EAM (force field) predicts that FeNi2Au [R-3m] (remark: without LO-TO splitting) has a maximum zone-center phonon frequency (no LO-TO splitting) of 268 1/cm. PBEsol+D3 gives Hg7STe6 [I-4m2] a computed band gap of 0.00 eV. MACE-MPA-0 (machine-learned potential) gives Sr3Ir [P6322] a volume of 41.1 Å³/atom. rev-vdW-DF2 gives POBr3 [Pmn21] a computed smallest direct gap of 2.974 eV. hybrid DFT (HSE06) gives AlTaN2O [P4mm] (under 10 GPa) a computed smallest direct gap of 2.223 eV, a G_Hill of 53.89 GPa, a Young's modulus (Voigt–Reuss–Hill average) of 141.2 GPa, an elastic stiffness c11 of 307.1 GPa, an elastic stiffness c12 of 114.1 GPa and an elastic stiffness c13 of 108.2 GPa. DFT (PBEsol) predicts that In2Al4As3P3 [P3m1] has a computed band gap of 0.73 eV. vdW-DF-C09 predicts that Sc5RhAu4 [P4/mmm] has a D(E) averaged from about 0.2 eV below to about 0.2 eV above E_F of 0.735 states/eV per atom. SevenNet-0 (machine-learned potential) predicts that BaGa2O4 [Pnma] (remark: without LO-TO splitting) has a maximum zone-center phonon frequency (no LO-TO splitting) of 581 1/cm.